* bare Ir(111) surface, ordered monolayer of the phosphonic acid C11H23O3P (R-PO(OH)2 → RPO3H* + ½ H2, R = undec-10-enyl): optB88-vdW on rev-vdW-DF2 geometries (remark: not checked against measurements; a thicker slab probably binds a little more strongly; a small difference, which magnifies errors) incremental reaction energy per added molecule (3.93 → 4.49 nm⁻², negative if exothermic) -2.3 eV, incremental reaction energy per added molecule (4.49 → 5.24 nm⁻², negative if exothermic) -2.2 eV